Simulation summary

Within transition-state theory on r2SCAN+rVV10, the reaction Si-CH3 + HF → Si-F + CH4 of one molecule with one Si-CH3 bond in amorphous carbon-doped silicon oxide (SiCOH) with a methyl/Si molar ratio of two thirds (represented by Si27C18O45H54) (for one representative 1.83 Å Si–C bond, attacked Si coordinated by 3 O and 1 C, leaving C by 3 H and 1 Si, at 108°, 111° and 113° to the breaking bond) (remark: not checked against measurements; the glass is a bond-switching model; may be several orders of magnitude too high; no tunnelling or back reaction) is found to have a log10 of the first-order rate constant in s⁻¹ at 25 °C for a molecule adjacent to the bond of -17.3 and a log10 of the rate in s⁻¹, normalized per bond, at the equilibrium gas loading for 1 bar and 25 °C of -17.7.
Within r2SCAN+rVV10 + harmonic transition-state theory on rescaled rev-vdW-DF2 geometries and vibrations, outward diffusion of F at the Si-terminated CoSi2(111) surface (2.0 F atoms/nm², from its most stable site 2.58 to 5.16 Å deep to that up to 2.58 Å deep) (remark: not checked against measurements; the thin clean slab is slightly more stable with its upper planes slid) is found to have a log10 of the rate coefficient in 1/s at 200 °C of 7.4, a log10 of the rate coefficient in 1/s at 300 °C of 8.4 and a log10 of the rate coefficient in 1/s at 400 °C of 9.0.